{"compound": "NbGaO₄", "space_group": "Pnc2, #30", "method": "DFT-r2SCAN", "magnetic moment per atom [μ_B/atom]": 0.0}
{"compound": "Au₂Hg₃S₄", "space_group": "Ccce, #68", "method": "r²SCAN+rVV10", "magnetic moment per atom [μ_B/atom]": 0.0}
{"compound": "NaMg2MnO4", "space_group": "P4/mbm", "method": "DFT-PBE", "magnetic moment per atom [μ_B/atom]": 0.5}
{"compound": "InRuZrMg", "space_group": "F4̄3m, #216", "method": "DFT-r2SCAN", "magnetic moment per atom [μ_B/atom]": 0.0}
{"compound": "NiCsCl₃", "space_group": "P6₃/mmc, #194", "method": "DFT-r2SCAN", "magnetic moment per atom [μ_B/atom]": 0.0}
{"compound": "GeNb₂O₇", "space_group": "C2/c, #15", "method": "DFT-r2SCAN", "magnetic moment per atom [μ_B/atom]": 0.0}
{"compound": "TaMnCo2", "space_group": "P4/mmm", "method": "DFT-r2SCAN", "magnetic moment per atom [μ_B/atom]": 1.5}
{"compound": "LaHfSbO6", "space_group": "P-31c", "method": "DFT-PBE", "magnetic moment per atom [μ_B/atom]": 0.0}
{"compound": "Li3Ni2Mn3O8", "space_group": "R-3", "method": "r²SCAN+rVV10", "magnetic moment per atom [μ_B/atom]": 0.2}
{"compound": "AgMn₂LiN", "space_group": "P4/mmm, #123", "method": "DFT-r2SCAN", "magnetic moment per atom [μ_B/atom]": 0.0}
{"compound": "Ni4SnAsP2", "space_group": "Pmn21", "method": "DFT-r2SCAN", "magnetic moment per atom [μ_B/atom]": 0.0}
{"compound": "KSbS₃", "space_group": "Pc, #7", "method": "r²SCAN+rVV10", "magnetic moment per atom [μ_B/atom]": 0.0}
{"compound": "NiMn₂Si₆", "space_group": "Cmmm, #65", "method": "DFT-r2SCAN", "magnetic moment per atom [μ_B/atom]": 0.0}
{"compound": "Ba4Gd2Co2O11", "space_group": "Cm", "method": "DFT-r2SCAN", "magnetic moment per atom [μ_B/atom]": 0.2}
{"compound": "Cr₂Ti", "space_group": "P6/mmm, #191", "method": "DFT-r2SCAN", "magnetic moment per atom [μ_B/atom]": 0.0}
{"compound": "Ti₃B₈P₆", "space_group": "P3̄m1, #164", "method": "DFT-PBE", "magnetic moment per atom [μ_B/atom]": 0.0}
{"compound": "NaLaAsH", "space_group": "P-6m2", "method": "DFT-PBE", "magnetic moment per atom [μ_B/atom]": 0.0}
{"compound": "CoO₂H", "space_group": "R3m, #160", "method": "r²SCAN+U", "magnetic moment per atom [μ_B/atom]": 0.0}
{"compound": "SrLiF₃", "space_group": "R3̄c, #167", "method": "DFT-HSE06", "magnetic moment per atom [μ_B/atom]": 0.0}
{"compound": "PtBa", "space_group": "Fm3̄m, #225", "method": "HSEsol", "magnetic moment per atom [μ_B/atom]": 0.0}
{"compound": "orthorhombic SiP2", "space_group": "Pnma", "method": "r²SCAN+rVV10", "magnetic moment per atom [μ_B/atom]": 0.0}
{"compound": "ordered Cs₀.₅K₀.₅Au", "space_group": "C2/c, #15", "method": "DFT-r2SCAN", "magnetic moment per atom [μ_B/atom]": 0.0}
{"compound": "CoAg₂Cl₄", "space_group": "I4̄2m, #121", "method": "r²SCAN+U", "remark": "the magnetic order is undecided", "magnetic moment per atom [μ_B/atom]": 0.4}
{"compound": "La2O2Se", "space_group": "P21/m", "method": "DFT-PBE", "magnetic moment per atom [μ_B/atom]": 0.0}